ordered CuGa₀.₅Al₀.₅O₂ (space group C2/m), -0.5% biaxial strain in the (001) plane; DFT-PBE; V/N: 11 Å³ per atom
ordered Ca₀.₇₅Sr₀.₂₅ (space group Pm-3m); MACE-MPA-0 (machine-learned potential); compression modulus: 16 GPa
nickel(II) oxide (space group P4₂/mmc), -2% uniaxial strain along [100]; DFT-PBEsol; frequency of the lowest Γ-point optical mode (negative values denote imaginary frequencies): 215.9 cm-1
MgZn2O3 (space group P3m1), +2.4% biaxial strain in the (0001) plane; DFT-PBEsol; effective mass of electrons: 0.22 m_0
Ag3 Zn1 (space group Cmmm); PET-MAD-S 1.6 (machine-learned potential) (remark: without LO-TO splitting); ω_max(Γ): 189 cm-1
ordered NbAs₀.₅P₀.₅ (space group Cm), -2% uniaxial strain along [001]; PET-OMat-S (machine-learned potential); E_strain: 4.121 meV per atom; uniaxial normal stress (compression negative): -3.882 GPa
Nb1 O6 Pb2 Sn1 (space group I4/m); r2SCAN+rVV10; DOS near E_F (about ±0.2 eV): 0.568 states/eV per atom
Al1 In1 O3 (space group R3m); DFT-PBEsol; compression modulus: 197 GPa
Hf2ZrS6, sheet; hybrid DFT (HSE06); electron affinity χ: 5.0 eV
ordered Hf₀.₅Ti₀.₅TaN₂ (space group P2/m); SCAN; DOS near E_F (about ±0.2 eV): 0.372 states/eV per atom
Bi2Se2Te, sheet; RPBE; electron affinity χ: 4.8 eV
ordered InP₀.₄As₀.₆ (space group Imm2); r2SCAN+D3(BJ); effective mass of electrons: 0.03 m_0